Computed values

Q: What does HSE12 give for L12 Fe₃Ga?
A: The density of states within about 0.4 eV of the Fermi level is 0.369 states/eV per atom, the spin polarisation near the Fermi level is -41.28 % and the largest spin moment on one atom is 2.890 μB.
When Fe3Ga (Fm-3m) is measured, the ordered moment is 2.18 μB (for Fe, 298 K, site D).

Task: estimate the HSE06 result for Sr₂Pt₄Zn₃Ga (space group C222, orthorhombic).
Answer: density of states within about 0.4 eV of the Fermi level 0.280 states/eV per atom

Task: estimate the rev-vdW-DF2 result for Mg₃Ir₂RhSn₃ (space group P6̄2m, hexagonal).
Answer: density of states within about 0.4 eV of the Fermi level 0.446 states/eV per atom

Task: estimate the rev-vdW-DF2 result for neutral calcium on the aluminum site (5-fold site) in Ca₂MgZn₄Al₃ (space group P4̄m2, tetragonal) (calculated in a cell of 30 atoms).
Answer: density of states within about 0.4 eV of the Fermi level 0.445 states/eV per atom

Q: What does GFN1-xTB (tight binding) give for a selenium substitutional on sulfur in Zr₂AgS₄ (space group Fd3̄m, cubic) (1/32 substitution)?
A: The density of states within about 0.4 eV of the Fermi level is 1.820 states/eV per atom.

Task: estimate the r2SCAN result for a neutral germanium vacancy defect in Ca₂RhGeSn (space group C2/m, monoclinic) (calculated in a cell of 30 atoms).
Answer: density of states within about 0.4 eV of the Fermi level 0.483 states/eV per atom

Q: What does r2SCAN give for a neutral Si vacancy (4-fold site) in Ba2MgAu4Si3 (space group P-4m2) (40-atom cell)?
A: The density of states within about 0.4 eV of the Fermi level is 0.427 states/eV per atom.

Q: What does r²SCAN+rVV10 give for a neutral tellurium vacancy defect in Ni₂InTe (space group Pbcm, orthorhombic) (calculated in a cell of 32 atoms)?
A: The density of states within about 0.4 eV of the Fermi level is 0.565 states/eV per atom.